{"formula": "CF3COOH on W(110) bearing a (2×1) half layer of O at threefold sites", "case": "coverage 0.88 per nm², intact", "xc": "r2SCAN+rVV10", "shortest bond from adsorbate O to surface W [Å]": 2.15, "shortest bond from adsorbate C to surface W [Å]": 2.21, "largest change in C-O bond length on adsorption [Å]": 0.233, "largest change in C-F bond length on adsorption [Å]": 0.020, "largest change in C-C bond length on adsorption [Å]": -0.011}
{"formula": "BuPO3H2 adsorbed on bare monoclinic WO3(001)", "case": "coverage 0.92 per nm², intact", "xc": "r2SCAN+rVV10", "shortest bond from adsorbate O to surface W [Å]": 2.12, "shortest hydrogen bond (O-H···O, from the adsorbate's H to the acceptor) [Å]": 1.69, "largest change in P-O bond length on adsorption [Å]": -0.044, "largest change in O-H bond length on adsorption [Å]": 0.025}